Ca₂MgBeSb₂H₂ in #156, (3+3) SL by PBEsol => volume per atom 19 Å3/atom
Sc₂SbS in #166 by r2SCAN => lattice parameter a 3.886 Å, lattice constant c 19.55 Å, D_calc 4.751 g cm⁻³, mean nearest-neighbour (NN) spacing 2.720 Å, average distance d_avg from Sb to the 6 nearest atoms 2.889 Å
GdLuO₃ in #164, (2+2) SL by WC => magnetic moment 1.4 μB per atom
ZrSnSe₄ in #82 by PBEsol => bulk modulus B0 14 GPa
LaRhBN in #129 by PBEsol => E_f -1.2 eV atom⁻¹
CrMnO₄ in #63 by r2SCAN+rVV10 (remark: not the ground state) => max. atomic spin moment ms 3.966 μB
Hf2ZrTiN2 in P2/m, 2 + 2 superlattice by SG4 (remark: doubtful: it includes the strain energy of another functional's geometry) => E_f -1.3 eV atom⁻¹
Zn₃Co in #139 by PBEsol => near-Fermi-level density of states (DOS, window half-width ≈ 0.4 eV) 0.648 states/eV per atom
BaSrCaMg in P4mm, 1 + 1 superlattice by r2SCAN => near-Fermi-level density of states (DOS, window half-width ≈ 0.4 eV) 1.083 states/eV per atom, maximum zone-centre vibrational frequency of the computational cell 164.5 cm^-1
ordered PbSe₀.₅S₀.₅ in #166, (1+1) SL by PBEsol => E_f -0.5 eV atom⁻¹
MgTaPtAu in P4mm, 3 + 3 superlattice by OFR2 => near-Fermi-level density of states (DOS, window half-width ≈ 0.4 eV) 0.468 states/eV per atom
W₈CoNi in #85, (2+2) SL by PET-OMat-S (machine-learned potential) => bulk modulus B0 260 GPa
ordered Zn₀.₅Cd₀.₅As₂ in #17, (2+2) SL by PET-MAD-S 1.6+D3(BJ) (machine-learned potential) => Voigt–Reuss–Hill shear modulus 25.66 GPa, Young's modulus (Voigt–Reuss–Hill average) 65.34 GPa, ν_VRH 0.273, longitudinal sound velocity vl (polycrystalline) 3.771 km s⁻¹, transverse elastic wave velocity in the polycrystal 2.106 km s⁻¹, Debye temperature from elastic wave velocities 246.0 K
NbCoSi in #216 by PBEsol+DMFT => largest long-lived d-shell local moment in the paramagnetic state 0.054 μB, maximum short-time (τ = 0) d-shell moment 1.714 μB
CoPt3Al2 in Cm by PBEsol+DMFT => largest long-lived d-shell local moment in the paramagnetic state 0.545 μB, maximum short-time (τ = 0) d-shell moment 1.517 μB, quasiparticle mass enhancement factor m*/mb 1.585
NbTaCo₃Ag in #160 by r2SCAN => D_calc 11.33 g cm⁻³, mean nearest-neighbour (NN) spacing 2.525 Å, lattice parameter a 4.857 Å, lattice constant c 12.02 Å, average distance d_avg from Ag to the 6 nearest atoms 2.445 Å